Within rVV10, a two-dimensional (2D) nanosheet of monoclinic HfZrTi2Se8 (C2/m) (layer count 2) is found to have a calculated VBM–CBM gap of 0.00 eV.

A neutral Ge vacancy (4-fold site) in SrRhGe3 (I4mm) (25-atom cell) was studied in optB86b-vdW, where its DOS within ~0.4 eV of E_F equals 0.440 states/eV per atom.

The (10-11) surface of Ag3Ga2 (R-3) (12.0 Å film) was studied in HSE06 hybrid DFT (remark: doubtful), where its DOS within ~0.2 eV of E_F equals 0.247 states/eV per atom.

Within DFT (PBEsol), a neutral V_P center (5-fold site) in orthorhombic La3Cu4P4 (Immm) (33-atom cell, chemical potentials of the pure elements) is found to have a defect formation enthalpy ΔH_f of 3.16 eV.

The (110) surface of MgAgSn (F-43m) (13.7 Å film) was studied in DFT-LDA, where its DOS within ~0.2 eV of E_F equals 0.473 states/eV per atom.

A Sc_U center (site 1 of 4) in orthorhombic U4B3C5 (Pmm2) (12.5% Sc substitution) was studied in r2SCAN meta-GGA, where its DOS within ~0.4 eV of E_F equals 1.018 states/eV per atom.

trigonal AsSCl (P3m1) was studied in AFQMC, where its E_coh per atom equals 2.783 eV per atom.

The (11-20) face of trigonal SrAl2H2 (P-3m1) (11.3 Å thick film) was studied in vdW-DF-C09, where its calculated VBM–CBM gap equals 0.00 eV.

tetragonal V2CoPd (P4/mmm) was studied in r2SCAN meta-GGA, where its lattice constant a equals 2.616 angstrom, its unit-cell edge length c equals 7.386 angstrom, its density ρ equals 8.780 g/cm^3, its average nearest-neighbor distance ⟨d_NN⟩ equals 2.533 angstrom and its minimum nearest-neighbour distance equals 2.506 angstrom.

Within DFT-LDA, the (100) face of orthorhombic ordered Hg0.5Zn0.5Te (Pmn21) (4.4 Å thick film) is found to have a calculated VBM–CBM gap of 1.83 eV.

A (001) film of Y2PtSi (about 7 Å thick (on the ordered crystal's own axes)) was studied in HSE06 hybrid DFT, where its calculated VBM–CBM gap equals 0.00 eV.

tetragonal ErAgTe2 (P-421m) was studied in r2SCAN meta-GGA, where its volume per atom equals 29.5 Å3/atom.

The (11-20) face of trigonal CsMnBiCl6 (P312) (3.4 Å thick film) was studied in AM05, where its ionisation energy equals 5.50 eV.

The (11-20) face of rhombohedral SrIn2SnO6 (R-3) (8.3 Å thick film) was studied in r2SCAN meta-GGA, where its conduction band minimum below the vacuum level equals 4.31 eV.

Within HSE06 hybrid DFT, a neutral Be_Li center in hexagonal LiBeAs (P63mc) (72-atom cell, chemical potentials of the pure elements) (remark: doubtful: it includes the strain energy of another functional's geometry) is found to have a defect formation enthalpy ΔH_f of 3.17 eV.

The (010) surface of Sc3CoCu2 (Cmmm) (20.2 Å film) was studied in HSE06 hybrid DFT, where its calculated VBM–CBM gap equals 0.00 eV.

Within mBEEF, the (111) surface of Mn3Pt (Pm-3m) (6.2 Å film) (remark: doubtful: it includes the strain energy of another functional's geometry) is found to have a surface energy of 1.27 J/m^2.

orthorhombic Ga3AlP2As2 (Fmm2) was studied in HSE06 hybrid DFT, where its volume per atom equals 21.5 Å3/atom.

Sn substituting for Ga (site 2 of 3) in Ca2ZnGa4Al3 (C222) (1 in 12) was studied in r2SCAN meta-GGA, where its DOS within ~0.4 eV of E_F equals 0.206 states/eV per atom.

Within HSE06 hybrid DFT, the (001) face of monoclinic Ag4Al7 (C2/m) (6.6 Å thick film) is found to have a calculated VBM–CBM gap of 0.00 eV.

The (110) face of orthorhombic BaYAgSe3 (Cmcm) (8.1 Å thick film) was studied in r2SCAN+rVV10, where its calculated VBM–CBM gap equals 2.08 eV.

Within DFT (PBEsol), a neutral V_Pt center in hexagonal MgPt2Ga (P63/mmc) (32-atom cell, chemical potentials of the pure elements) is found to have a defect formation enthalpy ΔH_f of 1.30 eV.

cubic LaYRu4 (F-43m) was studied in DFT-LDA, where its DOS within ~0.4 eV of E_F equals 1.388 states/eV per atom.

tetragonal BaPd2Au4 (I4/mmm) was studied in r2SCAN meta-GGA, where its formation enthalpy equals -0.43 eV per atom.